Task: estimate the PBEsol on rescaled r2SCAN geometries result for the B_i-H_i defect pair in molybdenum (Mo) (Im-3m, #229) (108-site supercell, 3.10 Å apart, sharing 1 host neighbour, B beside 6 Mo, H beside 4 Mo) (remark: not checked against measurements).
Answer: pair binding energy (positive when binding is favorable) -0.020 eV

Q: What does RPBE on rescaled r2SCAN geometries give for the O-O pair (O off-centre on a vacant Ni site) in NiSi (Pnma) (MnP type structure, 96-site supercell) (remark: not checked against measurements; may include binding to the vacancy beside O; the two sharing one site, which wasn't tried, may be lower)?
A: The maximum binding energy among the configurations examined (attraction positive) is 1.472 eV.

Task: estimate the RPBE on rescaled r2SCAN geometries result for the defect pair of aluminum and off-center chlorine, each replacing one ruthenium atom, in hexagonal ruthenium metal (No. 194) (96-site supercell, 3.68 Å apart, on lattice sites 4.27 Å apart, sharing 3 host neighbours, Cl beside 3 Ru) (remark: the same calculation in r2SCAN missed its lab check on indium's pairs in Cu and Ag; may include binding to the vacancy beside Cl; the interaction reaches far, so further shells and periodic images may matter).
Answer: pair binding energy (positive when binding is favorable) -0.074 eV